At the PET-OMat-S (machine-learned potential) level, the point defect Ca_Sr (site 1 of 2) in hexagonal AuSrP in P-6m2, hexagonal (1 out of 12) shows a substitution energy of 0.16 eV.

At the r²SCAN+SOC level, the point defect Au_Mg (8-fold site) in hexagonal Zn3Mg5 in P6_3/mcm, hexagonal (1 out of 20) (remark: doubtful: it includes the strain energy of another functional's geometry) shows a substitution energy of -0.99 eV.

At the PBEsol level, the point defect Ir_As in enargite Cu3AsS4 (1 out of 4) shows a substitution energy of 0.32 eV.

At the PBEsol level, the point defect As_P in tetragonal CoTa4P in P4/mcc, tetragonal (1 out of 4) shows a substitution energy of 1.16 eV.

At the r²SCAN+SOC level, the point defect Na_La in T′-lanthanum cuprate (1 out of 10) (remark: doubtful: it includes the strain energy of another functional's geometry) shows a substitution energy of 9.12 eV.

At the MACE-MPA-0 (machine-learned potential) level, the point defect K_Sr in orthorhombic WCa2SrN4 in Pmn2_1, orthorhombic (1 out of 4) (remark: doubtful: it relaxed to a cell whose proportions differ from the given one's by over 8%) shows a substitution energy of 1.88 eV.

According to PBEsol, the point defect Au_Mg in cubic magnesium oxide (MgO) in Fm-3m, cubic (1 out of 16) has a substitution energy of 7.85 eV.

At the HSE06 level, the point defect Li_Cd in tetragonal cadmium diarsenide (CdAs2) in I4_122, tetragonal (1 out of 8) (remark: doubtful: it includes the strain energy of another functional's geometry) shows a substitution energy of 0.19 eV.

According to PBEsol, the point defect Al_Zn in triclinic In3ZnAsTe4 in P1, triclinic (1 out of 4) (remark: doubtful) has a substitution energy of 0.46 eV.

According to r2SCAN, Ag substituting for Cu (site 1 of 2) in Cu3PSe4 in Pmn21 (1 in 12) has a substitution energy of 0.18 eV.

According to LDA, the point defect Ga_Ge in tetragonal CdNa2GeSe4 in I-4, tetragonal (1 out of 4) (remark: doubtful: it includes the strain energy of another functional's geometry) has a substitution energy of 0.33 eV.

According to r2SCAN, Zn substituting for Cu in stannite Cu2HgSnSe4 in I-42m (1 in 8) has a substitution energy of -0.34 eV.

At the HSE06+D3(BJ) level, the point defect Br_S (next to 3 Ti) in trigonal MoTiS2Se2 in P3m1, trigonal (1 out of 8) (remark: doubtful: it includes the strain energy of another functional's geometry) shows a substitution energy of 0.10 eV.

At the BEEF-vdW level, the point defect W_Ti in tetragonal Al2Ni4TiSc in P4/mmm, tetragonal (1 out of 4) shows a substitution energy of 1.57 eV.

According to PBEsol, the point defect Al_Ga in hexagonal SnGa2Au2 in P6_3/mmc, hexagonal (1 out of 12) has a substitution energy of -0.28 eV.

According to PET-OMat-S (machine-learned potential), the point defect Nb_Hf in a sheet of TiHfS4 (1 out of 6) has a substitution energy of 1.87 eV.

At the BEEF-vdW level, Bi substituting for Se (site 3 of 4) in NbSn4S6Se4 in P3m1 (1 in 12) (remark: doubtful: it includes the strain energy of another functional's geometry) shows a substitution energy of 0.70 eV.

At the r2SCAN level, the point defect In_Ga (site 3 of 7) in rhombohedral Ga7P4As2Sb in R3m, rhombohedral (1 out of 21) shows a substitution energy of 0.31 eV.

According to HSE06, the point defect Zn_Ga in tetragonal Ga2AgNb in P4/mmm, tetragonal (1 out of 16) has a substitution energy of 0.16 eV.

At the PBEsol level, the point defect Ni_Pt (4-fold site) in tetragonal Al4AuPt3Y2 in P-4m2, tetragonal (1 out of 12) shows a substitution energy of 1.17 eV.

At the TM level, the point defect Ag_Ti in hexagonal titanium monosulfide (TiS) in P6_3/mmc, hexagonal (1 out of 18) (remark: doubtful: it includes the strain energy of another functional's geometry) shows a substitution energy of 3.58 eV.

According to PBEsol, the point defect S_O in rhombohedral IrCaSr3O6 in R-3c, rhombohedral (1 out of 24) has a substitution energy of 2.62 eV.

At the SevenNet-0 (machine-learned potential) level, Pd substituting for Rh in Ca4RhAg3 in R-3m (1 in 4) shows a substitution energy of -0.71 eV.

According to r2SCAN, Ga substituting for Zn in Ba2PtCuZn6 in R-3m (1 in 18) has a substitution energy of -0.30 eV.

According to MACE-MPA-0 (machine-learned potential), the point defect Au_Cd in zinc blende cadmium selenide in F-43m, cubic (1 out of 16) has a substitution energy of 1.46 eV.

According to HSE06, the point defect Sc_Zr in hexagonal Cu2Au3Zr3 in P-62m, hexagonal (1 out of 9) has a substitution energy of -0.59 eV.

According to rev-vdW-DF2, the point defect Cd_Mg (next to 2 Ag, 9 Mg and 3 Rh) in monoclinic AgRhMg3 in C2/c, monoclinic (1 out of 18) (remark: doubtful: it includes the strain energy of another functional's geometry) has a substitution energy of 0.01 eV.

According to HSE06, Re substituting for Mo (next to 2 Mo and 6 Ta) in TaMo2 in P-3m1 (1 in 24) has a substitution energy of -0.66 eV.

At the LDA level, the point defect As_S in orthorhombic Cu2Rb2STe in Amm2, orthorhombic (1 out of 6) (remark: doubtful: it includes the strain energy of another functional's geometry) shows a substitution energy of 2.47 eV.

At the r²SCAN+rVV10 level, the point defect La_Ca in calcium-intercalated graphite (CaC6) (1 out of 8) (remark: doubtful) shows a substitution energy of -0.41 eV.

According to HSE06, Se substituting for Sb in In2Ga2P3Sb in Pm (1 in 4) (remark: doubtful: it includes the strain energy of another functional's geometry) has a substitution energy of -0.93 eV.

At the PET-OMat-S (machine-learned potential) level, the point defect Mn_Ni (site 2 of 2) in tetragonal Ni6CoTi in P4/mmm, tetragonal (1 out of 24) shows a substitution energy of 0.17 eV.